[CCSD(T)//ωB97X-D3(BJ)] gas-phase ion-pair formation e⁻ + Pd(allyl) → Pd⁺ + allyl⁻ + e⁻ (remark: not checked against measurements): thermodynamic threshold (T = 0 K) = 9.52 eV